Calculated properties

1. a shorted capacitor of wurtzite Al0.67Sc0.33N (0001) between Pt(111) electrodes, 8 cation planes thick, ordered alloy with zigzag chains of the rarer cation, fcc Pt strained to fit the film, abrupt single-domain model, with Al in place of all the outermost cations at its top interface, polarized away from the top interface, planes counted from the interface that the polarization points away from: r²SCAN+rVV10 (remark: not checked against measurements) mean Bader charge per cation in cation plane 7 2.23 e, mean Bader charge per cation in cation plane 8 2.18 e
2. SiH2I adsorbed on Mo(110): rev-vdW-DF2 (remark: some starts fell apart, so it may be short-lived) net adsorbate charge (Bader partitioning of the electron density) -0.56 e, adsorption-induced work function shift Δφ for a surface area of 1.12 nm² per adsorbate 0.14 eV, upper end of the adsorbate's harmonic vibrational spectrum 1452 cm-1
3. thermal ALD of TaSi2 on Si-terminated TaSi2(10-12) from TaBr5, then SiH3Cl, doses: 10 Pa for 2 s then 100 Pa for 10 s, with 5 s purges: a mean-field microkinetic model on optB88-vdW//rev-vdW-DF2 (worse than guessing on published processes) (remark: this model missed its lab check; some by-products' volatility is assumed; saturation is unsure, as dense layers rebuild the surface; a dose's limit may be the assumed depth at some temperatures) upper edge of the ALD window within the scanned range of 50 to 400 °C 375 °C
4. low-density non-crystalline InGaZnO4 (mass density 5.53 g/cm³), O atom (bonded to 1 In and 2 Zn; 3.50 Å from the defect) at interstitial H (charge -1; as H on metal; nearest metals Zn at 1.6 Å, Zn at 1.7 Å, Zn at 2.5 Å, Zn at 2.9 Å and Zn at 3.1 Å): r2SCAN (remark: not checked against measurements; a learned potential made the glass; usually not the lowest form at this charge; includes a lasting rearrangement of the glass; without the cell's charged background, about 0.2 eV higher per unit of positive charge; with the core hole its sign may differ) initial-state O 1s binding energy relative to the average for oxygen in the defect-free film -0.35 eV, O 1s binding energy shift without final-state effects, relative to the same atom in the absence of the defect 0.05 eV
5. nonpolar orthorhombic Pbcn polymorph of HfO2 at an Sr cation fraction of 3.12% and a compensating O-vacancy site fraction of 1.56%, zero external stress, random alloy modelled by one Hf31SrO63 SQS: r²SCAN+rVV10 effective coordination number of strontium 5.7, average bond length of Sr 2.438 Å, effective coordination number of hafnium 5.7, average bond length of Hf 2.078 Å, effective coordination number of oxygen 2.9, average bond length of O 2.080 Å
6. vacancy-compensated Eu-doped Pca2₁ HfO2, Eu on 12.5% of cation sites and vacancies on 3.12% of O sites, cell and ions relaxed to zero stress, single Hf28Eu4O62 SQS cell, single-domain state, 1 along the long axis, 3 along P measured from the fluorite phase: PBEsol (remark: not checked against measurements) elastic stiffness constant C11 318 GPa, elastic stiffness constant C22 362 GPa, elastic stiffness constant C33 365 GPa, elastic stiffness constant C23 129 GPa, elastic stiffness constant C13 111 GPa, elastic stiffness constant C12 141 GPa
7. splitting of adsorbed cyclo[CH(SiCl)CHCHCHCH] into surface-bound Cp and SiCl fragments on the RhSi(011) slab terminated by silicon (MnP-type phase, cell edges b < a < c): harmonic transition-state theory on RPBE//rev-vdW-DF2 log10(kf/s⁻¹) at 200 °C 8.0, log10(kf/s⁻¹) at 300 °C 8.9, log10(kf/s⁻¹) at 400 °C 9.6, 300 °C reverse rate constant per site at unit coverages, log10(k/s⁻¹) 6.8
8. first intermediate in the aqueous cleavage of the Si-Sn bond of Si(OH)3-SnH3 (a cluster model of SiGeSn) by water, 3 further explicit waters, in pure water, associative path; at this point: adduct: ωB97M-V/SMD//B3LYP-D4 Wiberg bond order between the central Si and the leaving Sn 0.69, intrinsic atomic orbital partial charge on the central silicon atom 1.61 e, IAO partial charge of the leaving tin atom 0.17 e